DFT results

Task: estimate the PET-MAD-S 1.6 (machine-learned potential) result for hcp barium metal.
Answer: E − E_bcc 28.16 meV per atom